First-principles data

According to optB88-vdW, a Sn atom occupying a Bi lattice site (site 1 of 2) in trigonal Bi$_{2}$InSb$_{3}$Te$_{9}$ [#156] (substituted fraction x = 1/6) has a calculated occupied-unoccupied gap of 0.000 eV. At the DFT-HSE06 level, triclinic Al$_{16}$As$_{5}$P$_{10}$Si [#1] (two solute atoms near each other) shows a calculated occupied-unoccupied gap of 1.262 eV. At the DFT-HSE06 level, a Re atom occupying a Sn lattice site in stannite-type Cu$_{2}$HgSe$_{4}$Sn (substituted fraction x = 1/4) (remark: doubtful: the moment doesn't fit the electron count, so bands are partly filled on this k-mesh) shows a calculated occupied-unoccupied gap of 0.000 eV, a net spin magnetisation per cell of 1.25 Bohr magnetons and a largest atomic spin magnetic moment of 0.775 Bohr magnetons. According to DFT-r2SCAN, a neutral Cl vacancy (next to 1 Yb) in Cs2YbCl4 [I4/mmm] (35-atom cell) (remark: 4f levels left out; 4f moments left out) has a calculated occupied-unoccupied gap of 0.727 eV. At the DFT-HSE06 level, a Pd atom occupying an Ag lattice site in orthorhombic AgAu$_{3}$Cs$_{4}$ [#25] (substituted fraction x = 1/4) shows a calculated occupied-unoccupied gap of 0.000 eV. According to DFT-HSE06, a N atom occupying a S lattice site in triclinic AuHgRbS$_{2}$ [#2] (substituted fraction x = 1/12) has a calculated occupied-unoccupied gap of 1.250 eV, a net spin magnetisation per cell of 1 Bohr magnetons and a largest atomic spin magnetic moment of 0.477 Bohr magnetons. At the DFT-PBEsol level, an Ag atom occupying a W lattice site in monoclinic O$_{4}$SrW [#15] (substituted fraction x = 1/4) shows a calculated occupied-unoccupied gap of 0.264 eV. According to rVV10, an In atom occupying a Te lattice site (3-fold site) in rhombohedral As$_{2}$Te$_{3}$ (substituted fraction x = 1/21) has a calculated occupied-unoccupied gap of 0.000 eV. At the PBEsol+D3 level, a neutral P interstitial in orthorhombic Ga$_{6}$PSb$_{5}$ [#25] (periodic cell with 24 atoms) shows a calculated occupied-unoccupied gap of 0.000 eV. At the rVV10 level, Mn substituting for Hg in HgO [P3221] (1 in 12) (remark: doubtful: the moment doesn't fit the electron count, so bands are partly filled on this k-mesh) shows a calculated occupied-unoccupied gap of 0.000 eV. According to rVV10, rhombohedral GeInTe [#166] has a calculated occupied-unoccupied gap of 0.000 eV. According to HSE06+D3(BJ), a neutral vacancy on the Ga sublattice (site 1 of 3) in monoclinic ordered In$_{0.625}$Ga$_{0.375}$Se [#6] (periodic cell with 32 atoms) has a calculated occupied-unoccupied gap of 0.000 eV. According to DFT-PBEsol, Mn substituting for Cu in AgCu2PS4 [Pmn21] (1 in 8) has a calculated occupied-unoccupied gap of 0.245 eV. At the HSE12s level, a Li atom occupying a Zn lattice site in hexagonal KSbZn [#187] (substituted fraction x = 1/8) shows a calculated occupied-unoccupied gap of 0.000 eV. According to GW (G0W0@r2SCAN), chromium on the nickel site in BaNiO3 (barium nickelate) [P63mc, hexagonal] (substitution level 1/6) has a calculated occupied-unoccupied gap of 1.708 eV. According to DFT-HSE06, an Au atom occupying a B lattice site (6-fold site) in orthorhombic B$_{4}$Mg [#62] (substituted fraction x = 1/32) (remark: doubtful: the k-mesh, or the interpolation on it, may be too coarse) has a calculated occupied-unoccupied gap of 0.000 eV.